At the TASK level, a-Al2O3/a-InGaZn4O7 interface with a nearby oxygen vacancy (6.4 Å into the amorphous InGaZn4O7 from interface 1, at a site bonded to 1 Ga + 1 In + 2 Zn) (remark: one site in one model; a metastable level in HSE06; the glass itself may hold the carrier; not converged with the cell's size; a lower structure may be missing; the same calculation in HSE06 missed its lab check) shows a transition level above valence band of amorphous InGaZn4O7 (+2/+1) of 1.45 eV. According to TASK, N_O-H complex near the a-HfO2/a-InGaZn4O7 interface (0.5 Å into the amorphous InGaZn4O7 from interface 1) (remark: one site in one model; a metastable level in HSE06; the glass itself may hold the carrier; the passivant doesn't stay bonded at the defect; its depth differs with its charge; the same calculation in HSE06 missed its lab check) has a transition level above valence band of amorphous InGaZn4O7 (+2/+1) of 0.94 eV and a transition level above valence band of amorphous InGaZn4O7 (+1/0) of 0.19 eV.